DFT results

Q: What does DFT-r2SCAN give for Hf<sub>5</sub>MnZn<sub>5</sub>Zr (Imm2)?
A: The density is 10.84 g/cm³, the mean distance to the nearest neighbour is 2.783 Å, the lattice constant a is 4.623 Å, the lattice constant b is 13.82 Å, the lattice constant c is 6.546 Å and the mean distance from Zr to its 14 nearest neighbours is 3.020 Å.

Q: What does DFT-PBEsol give for NiTi<sub>3</sub> (P6<sub>3</sub>/mmc)?
A: The density is 5.749 g/cm³, the mean distance to the nearest neighbour is 2.631 Å, the lattice constant a is 5.424 Å, the lattice constant c is 4.587 Å, the mean distance from Ti to its 12 nearest neighbours is 2.751 Å and the mean distance from Ni to its 12 nearest neighbours is 2.727 Å.

Q: What does DFT-r2SCAN give for BaCd<sub>4</sub>Pd<sub>4</sub>Sr<sub>5</sub> (C2)?
A: The density is 5.797 g/cm³, the mean distance to the nearest neighbour is 2.995 Å, the lattice constant a is 6.344 Å, the lattice constant b is 20.64 Å, the lattice constant c is 6.347 Å and the β of the conventional cell is 90.54 °.

Q: What does DFT-PBEsol give for Cd<sub>2</sub>MgO<sub>4</sub>Zn (Cmmm)?
A: The density is 6.685 g/cm³, the mean distance to the nearest neighbour is 2.104 Å, the lattice constant a is 6.586 Å, the lattice constant b is 8.918 Å, the lattice constant c is 3.202 Å and the mean distance from Cd to its 6 nearest neighbours is 2.287 Å.

Task: estimate the DFT-HSE06 result for HMg<sub>2</sub>N (Fd-3m).
Answer: density 2.391 g/cm³, mean distance to the nearest neighbour 2.163 Å, lattice constant a 8.908 Å and mean distance from H to its 6 nearest neighbours 2.384 Å

Q: What does DFT-r2SCAN give for Mg3CdHf4Bi4 (Amm2)?
A: The density is 9.892 g/cm³, the mean distance to the nearest neighbour is 3.035 Å, the lattice constant c is 14.95 Å, the mean distance from Mg to its 9 nearest neighbours is 3.127 Å and the mean distance from Cd to its 9 nearest neighbours is 3.103 Å.